Crystal; Space group; System; Method; Total magnetic moment change ΔM upon vacancy formation [μ_B]
BiAuO2; P21/m; neutral Bi vacancy; r2SCAN; 0.00
Cd1 Mg1 Sb2 Sr3 Te2; P2/m; neutral Va_Te; r2SCAN+rVV10; 0.00
Cl4 K2 Ti1; C2/c; neutral Va_Ti; r2SCAN+U; 4
Al28 Mg1 O42; R3; neutral Va_Al; r2SCAN; 1
Ca1 Hf1 N3 Sc1; P3₁12; neutral Va_N; r2SCAN; 0.00
Nb1 O4 Zr1; C2/m; neutral Va_Zr; r2SCAN; 0.00
C2 Np1 Zr1; R3̄m; neutral Va_C; r2SCAN; 1.77
Hf1 O3 V1; R3̄; neutral Va_V; r2SCAN+U; 1
Ag1 In1 S2 Se2 Sn1; Imma; neutral Va_Ag; r2SCAN+rVV10; 0.00
Ni1 Pt8; I4/mmm; neutral Va_Ni; r2SCAN; -3.02
Mg1 Nb2 O4; Pnnm; neutral Va_Nb; r2SCAN; 1
Ge-fresnoite (barium titanium germanate); P4bm; neutral Va_O; r2SCAN; 0.00
Cd16 S15 Te1; Im3̄m; neutral Va_Cd; r2SCAN+rVV10; 0.00
Al6 Mg1 O16 Sc4; Cm; neutral Va_O; r2SCAN; 0.00
MnAl2O4 spinel; Fd-3m; neutral O vacancy; r2SCAN+U; 0.00
Al1 Hf3 Ni1 Pd1 Pt1 Sb1 Sn1; Cm; neutral Va_Ni; r2SCAN; 0.00